First-principles data

We ran PBEsol ΔSCF on r²SCAN+rVV10 geometries on a surface N atom (bonded to 3 Si; 2.0 Å below the adsorbate-free surface's top heavy atom) beside reacted aniline (split into C6H6N (on Si) and H (on N)) on β-Si3N4 (10-10) surface without adsorbates (at a coverage of 0.76/nm²) (remark: its lab check passed, but had no case like this; other products may be lower) and found that its N 1s core ionization energy (relative to the vacuum level of the surface with no adsorbate, calibrated using one experimental peak) is 403.00 eV and its N 1s chemical shift referenced to the substrate's own N 1s line is -0.66 eV.